LDA gives cubic tin disulfide in Fd3̄m, no. 227 a calculated band gap of 1.09 eV. Experiment gives SnS2 (2H, P-3m1) a band gap of 2.2 eV (indirect).
PBEsol predicts that Hf2InAlC in P4/mmm has a calculated band gap of 0.00 eV.
DD-r2SCANH predicts that orthorhombic HfSnO₄ in Cmmm, no. 65 (biaxially strained by -0.5% in the (001) plane) has a calculated band gap of 5.10 eV.
HISS gives rhombohedral MnHfBr₆ in R3̄, no. 148 a calculated band gap of 4.33 eV.
HSE06 gives Sr4NiPtCu2P4 in Imm2 (-1% biaxial strain in the (001) plane) a calculated band gap of 0.00 eV.
HSE12s predicts that hexagonal SrHgSi in P6₃/mmc, no. 194 has a calculated band gap of 0.00 eV.
HSE06 predicts that tetragonal bismuth oxyselenide in I4/mmm, no. 139 (external pressure of 10 GPa) has a calculated band gap of 1.27 eV.
HSE06 predicts that tetragonal Zn₂GeSe₄ in I4̄2m, no. 121 has a calculated band gap of 2.53 eV.
vdW-DF3-opt1 gives plattnerite (lead dioxide) (biaxially strained by -1.2% in the (100) plane) a calculated band gap of 0.23 eV. Experimentally, unstrained PbO2 (β, P42/mnm) has an optical gap of 1.7 eV.
GW (G0W0 from r2SCAN) predicts that orthorhombic ordered Hg₀.₂₅Mg₀.₇₅S₀.₅Se₀.₅ in Pmm2, no. 25 has a calculated band gap of 2.68 eV.
HSE06 gives tetragonal Mn₂Fe₂Ni in I4mm, no. 107 (under uniaxial strain of +1% in the [001] direction) a calculated band gap of 0.00 eV.
HSE06 gives monoclinic Ca₂Os₂Ge₂C in C2/m, no. 12 ([010]–[001] shear strain: +3.6%) a calculated band gap of 0.00 eV.
HISS gives tetragonal Li₂RaSiSe₄ in I4̄2m, no. 121 a calculated band gap of 3.32 eV.
WC predicts that orthorhombic AuCu₃ in Pmmm, no. 47 has a calculated band gap of 0.00 eV. As measured, AuCu3 (Fm-3m) has a band gap of 0 eV (a metal, no gap).
optB88-vdW predicts that 2H-vanadium diselenide in P6₃/mmc, no. 194 has a calculated band gap of 0.00 eV.
HSE06 predicts that rhombohedral boron nitride in R3m, no. 160 has a calculated band gap of 6.58 eV. In experiments on BN (hexagonal, P63/mmc), the band gap is 6.4 eV (approximate).